We ran spin-polarised G₀W₀@r²SCAN (with PBE+U's spin-orbit coupling added) on NaMnSb (P4/nmm) (start: r²SCAN) and found that its fundamental gap from one-shot GW on top of r2SCAN with SOC included is 1.17 eV, its CBM exchange splitting Δex (G₀W₀/r²SCAN + SOC) is 0.00 eV and its energy of the lowest unoccupied d level above the conduction band minimum (G0W0 on r2SCAN, with SOC) is 0.00 eV.